Calculated properties

formula  space group  method  result
MnReF6  C2/m  r2SCAN with spin-orbit coupling in second variation  orbital moment mL of the most magnetic atom calculated with r²SCAN 0.007 μB
TaW3Si8  P4/mmm  r²SCAN  bulk modulus B0 223 GPa
La8Co2Si5  P1  r²SCAN  highest magnetic moment on any atom 1.16 μB; μ_0M_s 0.00 T; absolute spin polarisation at the Fermi level 0.0 %; energy by which FM order is favored over the best competing order -436 meV per magnetic atom
Na3NpO4  Fmmm  GGA-PBE  D_calc 5.62 g/cc; energy relative to competing phases -38 meV atom⁻¹; cohesive energy 4.88 eV atom⁻¹; N(EF) 0.17 per eV per atom
CsTi2ICl4  C2/m  r2SCAN linear response, Monte Carlo  Néel temperature from linear-response theory 124 K
Rb2Bi2(SeO3)3F2  Cm  r2SCAN+rVV10  rigidity modulus 21 GPa; Young modulus 55 GPa
manganese(I) fluoride  I4/mmm  r2SCAN+U  E_f -1.8 eV atom⁻¹
Li7Sn  R-3m  GGA-PBE  E_f -0.2 eV atom⁻¹